Compound & System & Functional & Remark & Quadrupolar coupling constant C$_Q$ of chlorine-35 [MHz] & Quadrupole asymmetry parameter \\
\hline
m-zirconia & Y-for-Zr substitution next to a Cl-for-O substitution (YZr–ClO), charge -1, spin 1/2, on the O site with 3 Zr at a mean 2.09 Å, about C1 symmetry, nucleus: Cl with 2 Zr at 2.44 to 2.46 Å, 3 O at 2.62 to 2.75 Å and 1 Y at 2.67 Å, part of the defect, 2.46 Å from the atom with the most spin & HSE06 & the sign means little, as η is near 1 & -11.2 & 0.91 \\